Computed values

Ba2Pd6GaSi (C2/m, No. 12) by r2SCAN → colour CIELAB (L*) 77, colour CIELAB (a*) -2, colour CIELAB (b*) -3, colour CIELAB (C*) 3
CsRbSnF4 (I4mm, No. 107) by r²SCAN+rVV10 shifted to the HSE06 gap → refractive index at long wavelengths 1.61, electronic permittivity 2.59, refractive index at 589 nm 1.64, birefringence at long wavelengths 0.054, birefringence at 589 nm 0.068, Abbe number 26
Zn3Ga2(SeO3)6 (P21/c) by r2SCAN → volume 13.5 Å³ per atom
Rb4CaMn3F12 (Im-3m, No. 229) by r²SCAN+U → formation energy -3.21 eV per atom
RbIn(SO4)2 (C2/m, No. 12) by r2SCAN → nearest neighbours (S–O) 1.45 Å, nearest neighbours (In–O) 2.12 Å, nearest neighbours (Rb–O) 2.99 Å
NaPu(HF2)2F2 (P21/c) by r²SCAN+U → mean Bader basin volume (Na) 8.2 Å³, mean Bader basin volume (Pu) 18.2 Å³, mean Bader basin volume (H) 0.9 Å³, mean Bader basin volume (F) 16.0 Å³
TaSb2 (C2/m, No. 12) by r2SCAN → mean Bader charge (Ta) 0.99 e, mean Bader charge (Sb) -0.49 e
Ti4AuZnC2 (P-6m2, No. 187) by r2SCAN → shear modulus 80.0 GPa, Young's modulus 204 GPa, Poisson ratio 0.27, density 7.21 g/cm³, hydrostatic bulk modulus 149 GPa, universal anisotropy index 0.29